First-principles data

(101)-oriented alpha-cristobalite SiO2 with 4.9 Q3 Si-OH surface sites per nm², band of the bend of OH bonded to Si (the 2nd highest in wavenumber of 3 such; one mode per cell) at the reacting site after the step O-H* + Si(nPr)(OMe)3 → O-Si(OMe)3* + C3H8, 1.6 nm² surface cell
functional: r2SCAN+rVV10
remark: such values missed their lab check in r2SCAN+rVV10; the product may have lower forms
band position (harmonic approximation): 1002 cm-1
harmonic wavenumber with deuterium substituted for hydrogen: 775 cm-1